DFT results

RbLaS2 (space group R-3m), holes
functional: HSE06+SOC
Seebeck coefficient S at T = 300 K and doping concentration 1e+18 cm⁻³: 568 uV/K
Seebeck coefficient S at T = 300 K and doping concentration 1e+19 cm⁻³: 375 uV/K
Seebeck coefficient S at T = 300 K and doping concentration 1e+20 cm⁻³: 217 uV/K
Seebeck coefficient S at T = 300 K and doping concentration 1e+21 cm⁻³: 127 uV/K

monoclinic ordered Mg0.5Cd0.5Te0.75Se0.25 (space group C2, no. 5), p-type transport
functional: HSE06+SOC
Seebeck coefficient S at T = 300 K and doping concentration 1e+18 cm⁻³: 483 uV/K
Seebeck coefficient S at T = 300 K and doping concentration 1e+19 cm⁻³: 294 uV/K
Seebeck coefficient S at T = 300 K and doping concentration 1e+20 cm⁻³: 142 uV/K
Seebeck coefficient S at T = 300 K and doping concentration 1e+21 cm⁻³: 45 uV/K

monoclinic ZnCu2SiSeS3 (space group Cm, no. 8), n-type conduction
functional: HSE06+SOC
Seebeck coefficient S at T = 300 K and doping concentration 1e+18 cm⁻³: -302 uV/K
Seebeck coefficient S at T = 300 K and doping concentration 1e+19 cm⁻³: -128 uV/K
Seebeck coefficient S at T = 300 K and doping concentration 1e+20 cm⁻³: -40 uV/K

orthorhombic Cd3B2O6 (space group Pnnm, no. 58), n-type conduction
functional: HSE06+SOC
Seebeck coefficient S at T = 300 K and doping concentration 1e+18 cm⁻³: -371 uV/K
Seebeck coefficient S at T = 300 K and doping concentration 1e+19 cm⁻³: -184 uV/K
Seebeck coefficient S at T = 300 K and doping concentration 1e+20 cm⁻³: -54 uV/K

cubic perovskite MgKH3, n-type conduction
functional: r2SCAN+SOC
Seebeck coefficient S at T = 300 K and doping concentration 1e+18 cm⁻³: -365 uV/K
Seebeck coefficient S at T = 300 K and doping concentration 1e+19 cm⁻³: -179 uV/K
Seebeck coefficient S at T = 300 K and doping concentration 1e+20 cm⁻³: -52 uV/K

matlockite-type PrOCl, p-type transport
functional: HSE06
Seebeck coefficient S at T = 300 K and doping concentration 1e+18 cm⁻³: 772 uV/K
Seebeck coefficient S at T = 300 K and doping concentration 1e+19 cm⁻³: 573 uV/K
Seebeck coefficient S at T = 300 K and doping concentration 1e+20 cm⁻³: 376 uV/K
Seebeck coefficient S at T = 300 K and doping concentration 1e+21 cm⁻³: 184 uV/K

rhombohedral PtBaF6 (space group R-3m, no. 166), p-type transport
functional: HSE06+SOC
remark: The holes are so heavy that they may hop rather than move in bands, which the calculation assumes
Seebeck coefficient S at T = 300 K and doping concentration 1e+18 cm⁻³: 822 uV/K
Seebeck coefficient S at T = 300 K and doping concentration 1e+19 cm⁻³: 623 uV/K
Seebeck coefficient S at T = 300 K and doping concentration 1e+20 cm⁻³: 424 uV/K
Seebeck coefficient S at T = 300 K and doping concentration 1e+21 cm⁻³: 224 uV/K

monoclinic Al10PdBa3O20 (space group C2/m, no. 12), p-type transport
functional: HSE06+SOC
Seebeck coefficient S at T = 300 K and doping concentration 1e+18 cm⁻³: 684 uV/K
Seebeck coefficient S at T = 300 K and doping concentration 1e+19 cm⁻³: 486 uV/K
Seebeck coefficient S at T = 300 K and doping concentration 1e+20 cm⁻³: 286 uV/K
Seebeck coefficient S at T = 300 K and doping concentration 1e+21 cm⁻³: 73 uV/K

orthorhombic GaCuS2 (space group Pmn2_1, no. 31), n-type conduction
functional: HSE06+SOC
Seebeck coefficient S at T = 300 K and doping concentration 1e+18 cm⁻³: -276 uV/K
Seebeck coefficient S at T = 300 K and doping concentration 1e+19 cm⁻³: -109 uV/K
Seebeck coefficient S at T = 300 K and doping concentration 1e+20 cm⁻³: -32 uV/K

tetragonal Sc2VO8As (space group I-4m2, no. 119), p-type transport
functional: r2SCAN+SOC
Seebeck coefficient S at T = 300 K and doping concentration 1e+18 cm⁻³: 678 uV/K
Seebeck coefficient S at T = 300 K and doping concentration 1e+19 cm⁻³: 480 uV/K
Seebeck coefficient S at T = 300 K and doping concentration 1e+20 cm⁻³: 284 uV/K
Seebeck coefficient S at T = 300 K and doping concentration 1e+21 cm⁻³: 116 uV/K

orthorhombic HoTe3 (space group Cmcm, no. 63), p-type transport
functional: r2SCAN+SOC
remark: The undoped crystal's own electrons and holes change the coefficient by 10 μV/K or more up to 10²¹ per cm³ at 300 K, up to 10²¹ at 600 K and up to 10²¹ at 900 K, and the second set's often at heavier doping and lower temperature too. Those values, of which some even have their sign reversed, hang on the overlap, and on giving electrons and holes the same relaxation time. r2SCAN can close a real gap
Seebeck coefficient S at T = 300 K and doping concentration 1e+18 cm⁻³: -4 uV/K
Seebeck coefficient S at T = 300 K and doping concentration 1e+19 cm⁻³: -4 uV/K
Seebeck coefficient S at T = 300 K and doping concentration 1e+20 cm⁻³: -4 uV/K
Seebeck coefficient S at T = 300 K and doping concentration 1e+21 cm⁻³: -4 uV/K

orthorhombic Zn2BaAs2, n-type conduction
functional: HSE06+SOC
Seebeck coefficient S at T = 300 K and doping concentration 1e+18 cm⁻³: -392 uV/K
Seebeck coefficient S at T = 300 K and doping concentration 1e+19 cm⁻³: -203 uV/K
Seebeck coefficient S at T = 300 K and doping concentration 1e+20 cm⁻³: -64 uV/K